First-principles data

Within harmonic transition-state theory on r²SCAN+rVV10//rev-vdW-DF2, the reaction Rh(acac)(cod)* + O* → Rh(CH3C(O)CHC(CH2)O)(cod)* + OH* on Rh(211) precovered with 7.9 O per nm² (1.78 nm² cell, acac: acetylacetonate, cod: 1,5-cyclooctadiene) (remark: the same calculation in rev-vdW-DF2 missed its lab check on clean surfaces' barriers; the surface itself rearranges; the layer rearranges into a higher form than its reference, and a lower one may exist; the barrier may be too high, as the path starts above the reactants' lowest state; the slab's lower magnetic state isn't used; may be too fast, as any rise to the separated fragments isn't counted) is found to have a log10 of the forward rate constant in site⁻¹ s⁻¹ at 200 °C and unit coverages of -3.9, a log10 of the forward rate constant in site⁻¹ s⁻¹ at 300 °C and unit coverages of -1.0 and a log10 of the forward rate constant in site⁻¹ s⁻¹ at 400 °C and unit coverages of 1.0.
Within harmonic transition-state theory on rev-vdW-DF2, the surface reaction CCHCHCHCHC_ads → CCHCHCHCC_ads + H_ads on single-crystal Ir(100) (remark: this method missed its lab check on barriers) is found to have a log₁₀ of the forward rate constant kf (s⁻¹) at 200 °C of 8.8, a log₁₀ of the forward rate constant kf (s⁻¹) at 300 °C of 9.6, a log₁₀ of the forward rate constant kf (s⁻¹) at 400 °C of 10.1 and a log10 of the site-normalized backward rate constant in s⁻¹ at unit coverages, 300 °C of 5.6.